First-principles data

GaAl3As3Sb (Cm), -1.5% biaxial strain in the (100) plane, other dimensions held by HSE06 -> mean distance to the nearest neighbour 2.459 Å, shortest distance from Al to its first shell of neighbours 2.440 Å, longest distance from Al to its first shell of neighbours 2.629 Å
trigonal ordered Zr0.5Ti0.5SeTe (P3m1) by rVV10 -> density of states within about 0.2 eV of the Fermi level 0.365 states/eV per atom, shear modulus (Hill average) 18.48 GPa, Young's modulus (Hill average) 46.42 GPa, elastic constant C11 81.49 GPa, elastic constant C12 21.36 GPa, elastic constant C13 14.82 GPa
tetragonal Au6CaPd (I4/mmm) by PBEsol -> formation energy -0.30 eV per atom
hexagonal GeTiW (P-62m) by HSE03 -> calculated band gap 0.00 eV